Simulation summary

Compound	Symmetry	Case	Theory	Remark	Result	measured
wurtzite AlN	P6₃mc	-	SOGGA	-	calculated widest band gap in the vicinity of the Fermi level 4.078 eV; calculated electronic gap between occupied and empty levels 4.078 eV	band gap 6.0 eV (hexagonal)
rhombohedral Co₂Cu₅Al	R-3m	-	BEEF-vdW	doubtful: it includes the strain energy of another functional's geometry	formation energy from the elements 0.10 eV per atom	-
monoclinic GaAlSbP	Pm	-	DFT-PBEsol	-	effective mass of electrons 0.08 mₑ	-
Y2Ir3Zn	R-3m	neutral Ir-on-Y antisite, 24-atom cell	HISS	-	D(E) averaged from about 0.4 eV below to about 0.4 eV above EF 0.546 states/eV per atom	-
orthorhombic Ti₄MoSi₃	Cmmm	neutral O at an interstitial site, supercell of 32 atoms	r2SCAN+D3(BJ)	-	D(E) averaged from about 0.4 eV below to about 0.4 eV above EF 0.700 states/eV per atom	-
tetragonal MnCoPd₆	P4/mmm	neutral Pd vacancy (next to 4 Mn and 8 Pd), 32-atom host supercell, chemical potentials taken from the elemental phases	DFT-PBEsol	-	defect formation enthalpy ΔHf 1.74 eV	-
(0 1 0) orthorhombic TiMo surface	Pmmn	7.9 Å slab	r2SCAN+rVV10	-	specific surface energy 2.92 J m⁻²	-
(11-20) rhombohedral Ga₄BP₅ surface	R3m	5.6 Å slab	DFT (LDA)	-	electron affinity (EA) 4.96 eV	-
monoclinic ZrSn₄S₁₀	C2/m	isolated sheet, 1-layer	HISS	-	effective mass of electrons 0.82 mₑ	-
tetragonal CrAu₁₂Ag₃	P4/mmm	neutral Ag vacancy (site 2 of 2), 32-atom host supercell, chemical potentials taken from the elemental phases	optB86b-vdW	doubtful: it includes the strain energy of another functional's geometry	defect formation enthalpy ΔHf 2.34 eV	-
rhombohedral CaNi₂P₂O₈	R-3	neutral O vacancy (3-fold site), 52-atom host supercell, chemical potentials taken from the elemental phases	hybrid DFT (HSE06)	doubtful: it includes the strain energy of another functional's geometry	defect formation enthalpy ΔHf 4.35 eV	-
(0 1 0) orthorhombic PdSnS surface	Pca2₁	12.2 Å slab	HISS	doubtful: the k-points may have missed a band edge, or a crossing of bands	calculated smallest direct gap 0.660 eV	-
tetragonal Sc₅SbTe₄	I4/m	neutral Te vacancy, 30-atom host supercell, chemical potentials taken from the elemental phases	DFT (LDA)	doubtful: it includes the strain energy of another functional's geometry	defect formation enthalpy ΔHf 3.73 eV	-
rhombohedral CdHg₃Zn₃Te₇	R3m	neutral Hg on the Zn site (site 3 of 3), supercell of 42 atoms	DFT-PBEsol	-	calculated electronic gap between occupied and empty levels 0.000 eV	-
Ba6Ga2O	P21/c	-	r2SCAN+SOC	-	D(E) averaged from about 0.4 eV below to about 0.4 eV above EF 0.875 states/eV per atom	-
(10-10) hexagonal NiWP₂ surface	P6₃/mmc	11.5 Å slab	HSEsol	-	D(E) averaged from about 0.2 eV below to about 0.2 eV above EF 0.344 states/eV per atom	-
FeNiPt5	Imm2	-	SevenNet-0 (machine-learned potential)	-	Voigt–Reuss–Hill shear modulus 49.00 GPa; Young's modulus (Voigt–Reuss–Hill average) 136.8 GPa; highest Γ-point phonon frequency of the simulation cell 190.3 cm⁻¹; enthalpy of mixing ΔH_mix from the Immm end members FeNi₆ and FePt₆ -29.87 meV atom⁻¹; νH 0.396; aggregate compressional wave velocity VP 3.973 km/s	-
monoclinic Sn₂Si₃Ge₂C	Pm	-	PET-OMat-S (machine-learned potential)	-	bulk modulus B0 69 GPa	-
rhombohedral Ga₂Al₂NP₃	R3m	-	r2SCAN+D3(BJ)	-	volume per atom 17.5 Å^3/atom	-
Hf7PdN8	Cm	far pair	DFT-PBEsol	doubtful: a label or description may not fit the structure that was computed	minimum distance between the two palladium atoms 2.698 Å	-
Zr2Se	P63/mmc	(11-20) surface, 3.5 Å film	hybrid DFT (HSE06)	doubtful: it includes the strain energy of another functional's geometry	specific surface energy 1.47 J m⁻²	-
trigonal HfTi₂Se₆	P-31m	-	GAM	doubtful: it includes the strain energy of another functional's geometry	formation energy from the elements -0.68 eV per atom	-
tetragonal Cd₂SnSiAs₄	I-42m	neutral Cu at an interstitial site, supercell of 32 atoms	DFT (r2SCAN)	-	maximum host-atom displacement 0.178 Å	-
orthorhombic GaAl₅As₃Sb₃	Pmm2	Si substitutional on Sb (site 1 of 3), 1/6 substitution	hybrid DFT (HSE06)	doubtful: it includes the strain energy of another functional's geometry	substitution energy E_sub 1.36 eV	-
rhombohedral Ti₆Ni₇	R-3m	-	DFT-PBEsol	-	elastic stiffness constant C33 309.0 GPa; elastic stiffness constant C44 66.03 GPa; νH 0.295; aggregate compressional wave velocity VP 6.499 km/s; polycrystalline transverse sound velocity 3.502 km/s; Debye temperature (elastic) 498.2 K	-
monoclinic Ca₂BiF	P2₁/c	-	r2SCAN+D3(BJ)-ATM	-	formation energy from the elements -2.27 eV per atom	-
monoclinic WMo₄S₄Se₆	Cm	-	HSE12	-	calculated Eg 1.62 eV	-
(1 0 0) tetragonal Hg₃STe₂ surface	I-4m2	8.9 Å slab	LAK	-	electron affinity (EA) 4.49 eV	-
Sc2S3	-	Bi substituting for S (3-fold site) in a sheet, 1 in 21	TPSS	doubtful: it includes the strain energy of another functional's geometry	substitution energy E_sub 3.78 eV	-
monoclinic RbCrI₃	C2/m	-	r2SCAN+rVV10	-	maximum site-projected spin moment 3.844 μB	-
(1 1 0) tetragonal Pt surface	I4/mmm	16.6 Å slab	WC	-	D(E) averaged from about 0.2 eV below to about 0.2 eV above EF 1.216 states/eV per atom	-
monoclinic Ir₃Pt	C2/m	Ag substitutional on Pt, 1/9 substitution	DFT-PBEsol	-	substitution energy E_sub 0.68 eV	-